{"formula": "SnSi2O6", "sg": "C222", "xc": "MACE-MPA-0 (machine-learned potential)", "remark": "doubtful: the cell and its end members may not have kept one structure", "enthalpy of mixing ΔH_mix from the P6422 end members SiO2 and SnO2 [meV per atom]": 6.709}